{"formula": "Hf2ZrC3 (10-10) surface", "sg": "No. 164", "case": "8.5 Å thick", "xc": "PBEsol", "mean nearest-neighbour distance [Å]": 2.187, "extent of the slab's atomic coordinates along the surface normal [Å]": 7.158, "minimum interatomic distance [Å]": 2.124}
{"formula": "A15 Mo3Ga", "sg": "No. 223", "case": "Li_Ga, 1-in-8 replacement", "xc": "r²SCAN", "substitutional energy [eV]": 1.9}
{"formula": "In3Al3P3Sb2As (10-10) surface", "sg": "No. 157", "case": "12.6 Å thick", "xc": "LDA", "electron affinity χ [eV]": 4.2}
{"formula": "NaGaSe2 (101) surface", "sg": "No. 140", "case": "9.9 Å thick", "xc": "optB88-vdW", "remark": "doubtful: it includes the strain energy of another functional's geometry", "specific surface energy [J/m²]": 0.6}